Simulation summary

Ga4PAsSb2 (Pmm2) was studied in AM05, where its lowest optical phonon at the zone centre (negative if imaginary) equals 55.96 cm⁻¹. Se2I (C2/m) was studied in PET-MAD-S 1.6+D3(BJ) (machine-learned potential), where its lowest optical phonon at the zone centre (negative if imaginary) equals -49.71 cm⁻¹. Within EAM (force field), NiPt3 (Pmmm) is found to have a lowest optical phonon at the zone centre (negative if imaginary) of 71.62 cm⁻¹. Within DFT (r2SCAN), CdY2SiO6 (R-3) is found to have a lowest optical phonon at the zone centre (negative if imaginary) of 132.7 cm⁻¹, a mean electronic relative permittivity of 4.082, a long-wavelength refractive index (mean over directions) of 2.021 and a birefringence (extraordinary less ordinary index) of -0.101.